* CuBr, 2D form: HSE06 ionization potential 6.37 eV